First-principles data

6-atom Pd cluster on TiN(111) terminated by a complete NH layer at the positions of the next N layer, minimum-energy piled-up or vertical arrangement / r2SCAN+rVV10 (remark: an idealized termination) / shortest Pd-Pd distance within the cluster: 2.55 Å / shortest distance to a surface H atom: 2.13 Å / net Bader charge on the cluster: 0.12 e / net Hirshfeld spin moment on the cluster: 0.2 μB / adhesion energy against the free cluster frozen in this shape (positive if bound): 3.92 eV
bare molybdenum(110), reaction Mo(NMe2)4 → Mo(NMe2)3* + NMe2* (Mo(NMe2)4 = tetrakis(dimethylamido)molybdenum) at a full inhibitor layer of bis(dimethylamino)dimethylsilane (bound by SiMe2(NMe2)2 → SiC6H17N2* + ½ H2; 2.0 per nm²), cell footprint 1.54 nm², gas pressure set to 10 Pa / transition-state theory on rev-vdW-DF2//r2SCAN+rVV10 (remark: not checked against measurements; a product has no bond to the surface, and might desorb; an unconfirmed saddle; its electronic state is in doubt; the inhibitors move aside, over an unknown barrier; the product can fall back, so it assumes a further step that takes 1 s; with estimated vibrations) / log10 of the net rate per site in s⁻¹, ignoring competing reactions (150 °C): -26.4 / log10 of the net rate per site in s⁻¹, ignoring competing reactions (250 °C): -24.4 / log10 of the net rate per site in s⁻¹, ignoring competing reactions (350 °C): -23.3